Calculated properties

With r2SCAN meta-GGA, we obtain for TiAuB (Cmcm, orthorhombic) a B quadrupolar coupling magnitude of 0.505 MHz and a maximum boron nuclear quadrupole resonance (NQR) frequency of 0.269 MHz.
With r2SCAN meta-GGA, we obtain for CaNi4SbP2 (P4/mmm) a Ni quadrupolar coupling magnitude of 11.0 MHz, a maximum nickel nuclear quadrupole resonance (NQR) frequency of 5.51 MHz, an electric field gradient (EFG) Vzz at antimony nuclei of 3.17 ×10²¹ V/m², an EFG asymmetry parameter η at the Sb site of 0.00, a Sb quadrupolar coupling magnitude of 41.6 MHz and a maximum antimony nuclear quadrupole resonance (NQR) frequency of 12.5 MHz.
Calculations on Zr3Pd2In3 (P-62m, hexagonal) with r2SCAN meta-GGA yield a Pd quadrupolar coupling magnitude of 85.1 MHz, a maximum palladium nuclear quadrupole resonance (NQR) frequency of 25.5 MHz, an electric field gradient (EFG) Vzz at indium nuclei of -9.31 ×10²¹ V/m², an EFG asymmetry parameter η at the In site of 0.29, an In quadrupolar coupling magnitude of 174 MHz and a maximum indium nuclear quadrupole resonance (NQR) frequency of 28.8 MHz.
With r2SCAN meta-GGA, we obtain for CaAgZnGe2 (I-4m2, tetragonal) a Ge quadrupolar coupling magnitude of 19.5 MHz and a maximum germanium nuclear quadrupole resonance (NQR) frequency of 3.24 MHz.
With r2SCAN+rVV10, we obtain for CaPaCl6 (R-3) a Cl quadrupolar coupling magnitude of 9.82 MHz and a maximum chlorine nuclear quadrupole resonance (NQR) frequency of 5.01 MHz.
Calculations on RbSnIO6 (P6322) with r2SCAN meta-GGA yield an O quadrupolar coupling magnitude of 8.62 MHz and a maximum oxygen nuclear quadrupole resonance (NQR) frequency of 2.47 MHz.
Calculations on MgIn4Ga (C2/m) with r2SCAN meta-GGA yield a Ga quadrupolar coupling magnitude of 11.6 MHz and a maximum gallium nuclear quadrupole resonance (NQR) frequency of 5.83 MHz.
Calculations on C24H24N6O8S2Zn (P-1, triclinic) with r2SCAN+rVV10 yield a S quadrupolar coupling magnitude of 4.03 MHz and a maximum sulfur nuclear quadrupole resonance (NQR) frequency of 2.16 MHz.
Calculations on SrRu2Ge2 (I4/mmm, tetragonal) with r2SCAN meta-GGA yield a Ru quadrupolar coupling magnitude of 74.9 MHz, a maximum ruthenium nuclear quadrupole resonance (NQR) frequency of 22.5 MHz, an electric field gradient (EFG) Vzz at germanium nuclei of 9.99 ×10²¹ V/m², an EFG asymmetry parameter η at the Ge site of 0.00, a Ge quadrupolar coupling magnitude of 47.3 MHz and a maximum germanium nuclear quadrupole resonance (NQR) frequency of 7.89 MHz.
With r2SCAN meta-GGA, we obtain for ScMg2 (P6/mmm, hexagonal) a Mg quadrupolar coupling magnitude of 5.88 MHz and a maximum magnesium nuclear quadrupole resonance (NQR) frequency of 1.76 MHz.
With r2SCAN+U, we obtain for Sr4GaMoO8 (Cmmm, orthorhombic) a Mo quadrupolar coupling magnitude of 7.01 MHz and a maximum molybdenum nuclear quadrupole resonance (NQR) frequency of 1.97 MHz.
Calculations on TiCoP (Pnma, orthorhombic) with r2SCAN meta-GGA yield a Co quadrupolar coupling magnitude of 14.6 MHz, a maximum cobalt nuclear quadrupole resonance (NQR) frequency of 2.96 MHz, an electric field gradient (EFG) Vzz at phosphorus nuclei of 1.62 ×10²¹ V/m² and an EFG asymmetry parameter η at the P site of 0.26.
With r2SCAN meta-GGA, we obtain for Hf2Au6In (C2/m, monoclinic) an In quadrupolar coupling magnitude of 27.9 MHz and a maximum indium nuclear quadrupole resonance (NQR) frequency of 4.47 MHz.
Calculations on KAsTeO6 (P312, trigonal) with r2SCAN meta-GGA yield an As quadrupolar coupling magnitude of 8.56 MHz, a maximum arsenic nuclear quadrupole resonance (NQR) frequency of 4.28 MHz, an electric field gradient (EFG) Vzz at tellurium nuclei of 4.27 ×10²¹ V/m², an EFG asymmetry parameter η at the Te site of 0.00, an electric field gradient (EFG) Vzz at oxygen nuclei of 11.8 ×10²¹ V/m² and an EFG asymmetry parameter η at the O site of 0.96.
With r2SCAN meta-GGA, we obtain for InVO4 (Cmcm) a V quadrupolar coupling magnitude of 1.19 MHz and a maximum vanadium nuclear quadrupole resonance (NQR) frequency of 0.253 MHz.
Calculations on Rb2NaRuF6 (Fm-3m) with r2SCAN meta-GGA yield a Na quadrupolar coupling magnitude of 0.493 MHz, a maximum sodium nuclear quadrupole resonance (NQR) frequency of 0.246 MHz, an electric field gradient (EFG) Vzz at ruthenium nuclei of -23.8 ×10²¹ V/m², an EFG asymmetry parameter η at the Ru site of 0.00, a Ru quadrupolar coupling magnitude of 265 MHz and a maximum ruthenium nuclear quadrupole resonance (NQR) frequency of 79.6 MHz.